Simulation summary

compound, symmetry, method, remark, net moment [μB per atom], measured
Ag1 Eu1 F4, I41/amd, r²SCAN, the magnetic order is undecided, 1.00, -
Ca5MnO6, C2/m, HSE06, -, 0.00, -
Ag2 Cu1 O4 P1, P1, r²SCAN, -, 0.00, -
YFe3Al9, C2/m, r²SCAN, -, 0.37, -
Ag2 Ge1 Mg1 S4, Pmn21, r2SCAN+rVV10, -, 0.00, -
CaAg2Te2, P-3m1, r²SCAN, -, 0.00, -
Co1 Mg1, Fd-3m, r²SCAN, -, 0.80, -
Li2 Mn3 O7, P-1, r²SCAN, -, 0.00, -
MnNi2, Cmmm, r²SCAN, the magnetic order is undecided, 1.63, -
Ir2 Mg1, P63/mmc, revTPSS, -, 0.00, -
Ca1 Mg2 Ni9, R-3m, r²SCAN, -, 0.32, -
Gd2TiO5, Pnma, r2SCAN+U, the magnetic order is undecided, 0.00, -
Ca3 Nb1 O6, R-3, r²SCAN, the magnetic order is undecided, 0.10, -
O7 Si2 Ti2, C2/m, HSE06, -, 0.00, -
NiAs-type NiBi, P63/mmc, PBEsol, -, 0.00, -
Cs1 Sb1 Sn1 Te3, P21/m, r2SCAN+rVV10, -, 0.00, -
Cr2C, Pbcn, PBEsol, -, 0.00, -
Mg1 O10 V4, P21, r2SCAN+U, -, 0.00, -
C14 ZrAl2, P63/mmc, r²SCAN, -, 0.00, -
Nb4O5, I4/m, r²SCAN, -, 0.00, -
La4Ni3Ge, Amm2, r²SCAN, -, 0.00, -
MgTe2O5, Pbcn, r2SCAN+rVV10, -, 0.00, -
Pd1 Pt2 Zn8, Immm, r²SCAN, -, 0.00, -
Mn7GaN2, P4/mmm, r²SCAN, the magnetic order is undecided, 0.99, "Mn3.5Ga0.5N (alloy, perovskite, Pm-3m): saturation moment per atom 0.143 μB (0 K)"